DFT results

compound & space group & method & result \\
\hline
monoclinic BaGaNbO5 & C2/c & DFT-r2SCAN & unsigned quadrupole coupling constant (QCC) of Ga 6.54 MHz; max. NQR freq. (Ga) 3.75 MHz; electric field gradient Vzz at Nb 6.52 ×10²¹ V/m²; Nb-site field-gradient asymmetry parameter 0.80; unsigned quadrupole coupling constant (QCC) of Nb 50.5 MHz; max. NQR freq. (Nb) 7.96 MHz \\
tetragonal ScCrRu4Ga2 & P4/mmm & DFT-r2SCAN & unsigned quadrupole coupling constant (QCC) of Cr 0.321 MHz; max. NQR freq. (Cr) 0.160 MHz; electric field gradient Vzz at Ru -2.12 ×10²¹ V/m²; Ru-site field-gradient asymmetry parameter 0.88; unsigned quadrupole coupling constant (QCC) of Ru 23.5 MHz; max. NQR freq. (Ru) 6.35 MHz \\
ScMnCoB2 & I-4m2 & DFT-r2SCAN & unsigned quadrupole coupling constant (QCC) of Mn 8.31 MHz; max. NQR freq. (Mn) 2.49 MHz; electric field gradient Vzz at Co -3.09 ×10²¹ V/m²; Co-site field-gradient asymmetry parameter 0.00; unsigned quadrupole coupling constant (QCC) of Co 31.4 MHz; max. NQR freq. (Co) 6.73 MHz \\
Bi6O8S & R-3 & DFT-r2SCAN & unsigned quadrupole coupling constant (QCC) of S 2.57 MHz; max. NQR freq. (S) 1.29 MHz \\
MgZrIn2 & P4/mmm & DFT-r2SCAN & unsigned quadrupole coupling constant (QCC) of Zr 1.65 MHz; max. NQR freq. (Zr) 0.496 MHz; electric field gradient Vzz at In 13.4 ×10²¹ V/m²; In-site field-gradient asymmetry parameter 0.76; unsigned quadrupole coupling constant (QCC) of In 250 MHz; max. NQR freq. (In) 39.7 MHz \\
Cu6ZnGa2 & C2/m & DFT-r2SCAN & unsigned quadrupole coupling constant (QCC) of Ga 3.42 MHz; max. NQR freq. (Ga) 1.93 MHz \\
tetragonal GdIn & P4/mmm & DFT-r2SCAN & unsigned quadrupole coupling constant (QCC) of In 279 MHz; max. NQR freq. (In) 46.5 MHz \\
tetragonal Zr4NiSi & I422 & DFT-r2SCAN & unsigned quadrupole coupling constant (QCC) of Ni 10.0 MHz; max. NQR freq. (Ni) 5.02 MHz; electric field gradient Vzz at Si 3.68 ×10²¹ V/m²; Si-site field-gradient asymmetry parameter 0.00 \\
orthorhombic ordered Pd2Sb0.5As0.5 & Cmc21 & DFT-r2SCAN & unsigned quadrupole coupling constant (QCC) of As 35.8 MHz; max. NQR freq. (As) 20.5 MHz \\
CaCo3Si2 & P6/mmm & DFT-r2SCAN & unsigned quadrupole coupling constant (QCC) of Co 53.6 MHz; max. NQR freq. (Co) 11.4 MHz; electric field gradient Vzz at Si -4.08 ×10²¹ V/m²; Si-site field-gradient asymmetry parameter 0.02 \\
monoclinic NH4CaBr3 & P21 & r²SCAN+rVV10 & unsigned quadrupole coupling constant (QCC) of N 0.108 MHz; max. NQR freq. (N) 0.091 MHz \\
tetragonal Hf2ZrRh & P4/mmm & DFT-r2SCAN & unsigned quadrupole coupling constant (QCC) of Zr 21.8 MHz; max. NQR freq. (Zr) 6.54 MHz; electric field gradient Vzz at Rh -2.63 ×10²¹ V/m²; Rh-site field-gradient asymmetry parameter 0.00 \\
CaIrCuSi2 & I-4m2 & DFT-r2SCAN & unsigned quadrupole coupling constant (QCC) of Cu 12.8 MHz; max. NQR freq. (Cu) 6.40 MHz; electric field gradient Vzz at Si -2.09 ×10²¹ V/m²; Si-site field-gradient asymmetry parameter 0.02 \\
CsNaHgSe2 & Cmme & r²SCAN+rVV10 & unsigned quadrupole coupling constant (QCC) of Na 0.924 MHz; max. NQR freq. (Na) 0.502 MHz; electric field gradient Vzz at Se 35.2 ×10²¹ V/m²; Se-site field-gradient asymmetry parameter 0.02 \\
monoclinic TlPH2Se2 & C2/m & r²SCAN+rVV10 & unsigned quadrupole coupling constant (QCC) of H 0.111 MHz; max. NQR freq. (H) 0.084 MHz \\
monoclinic Hf3Zr2NbN6 & C2/m & DFT-r2SCAN & unsigned quadrupole coupling constant (QCC) of Nb 3.93 MHz; max. NQR freq. (Nb) 0.652 MHz \\
tetragonal Ca2InSn & P4/mmm & DFT-r2SCAN & unsigned quadrupole coupling constant (QCC) of In 305 MHz; max. NQR freq. (In) 50.8 MHz; electric field gradient Vzz at Sn -20.6 ×10²¹ V/m²; Sn-site field-gradient asymmetry parameter 0.00 \\
tetragonal LaCoCuGe2 & I-4m2 & DFT-r2SCAN & unsigned quadrupole coupling constant (QCC) of Co 30.6 MHz; max. NQR freq. (Co) 6.57 MHz; electric field gradient Vzz at Cu -0.92 ×10²¹ V/m²; Cu-site field-gradient asymmetry parameter 0.00; unsigned quadrupole coupling constant (QCC) of Cu 4.92 MHz; max. NQR freq. (Cu) 2.46 MHz \\
tetragonal BaTa2As2 & I4/mmm & DFT-r2SCAN & unsigned quadrupole coupling constant (QCC) of Ta 1531 MHz; max. NQR freq. (Ta) 328 MHz; electric field gradient Vzz at As 1.35 ×10²¹ V/m²; As-site field-gradient asymmetry parameter 0.00; unsigned quadrupole coupling constant (QCC) of As 10.1 MHz; max. NQR freq. (As) 5.06 MHz \\
orthorhombic Y8InAl2 & Immm & DFT-r2SCAN & unsigned quadrupole coupling constant (QCC) of Al 5.64 MHz; max. NQR freq. (Al) 1.52 MHz \\
triclinic C10H14B2Cl4N2O4Pd & P-1 & r²SCAN+rVV10 & unsigned quadrupole coupling constant (QCC) of B 2.91 MHz; max. NQR freq. (B) 1.46 MHz \\
SrMgPdSn2 & P4/nmm & DFT-r2SCAN & unsigned quadrupole coupling constant (QCC) of Mg 2.11 MHz; max. NQR freq. (Mg) 0.633 MHz; electric field gradient Vzz at Pd -2.91 ×10²¹ V/m²; Pd-site field-gradient asymmetry parameter 0.00; unsigned quadrupole coupling constant (QCC) of Pd 46.4 MHz; max. NQR freq. (Pd) 13.9 MHz \\
monoclinic RbKCdI4 & P21/m & r²SCAN+rVV10 & unsigned quadrupole coupling constant (QCC) of K 1.03 MHz; max. NQR freq. (K) 0.580 MHz; electric field gradient Vzz at Cd 2.05 ×10²¹ V/m²; Cd-site field-gradient asymmetry parameter 0.21 \\
GdGa & Cmcm & DFT-r2SCAN & unsigned quadrupole coupling constant (QCC) of Ga 4.32 MHz; max. NQR freq. (Ga) 2.21 MHz \\